First-principles data

Q: What does HSE06 give for S substituting for Se (site 2 of 4) in a sheet of WMo2Se4Te2 (1 in every 12 substituted)?
A: The calculated largest gap near EF is 1.753 eV and the calculated gap between the highest occupied and lowest unoccupied levels is 1.753 eV.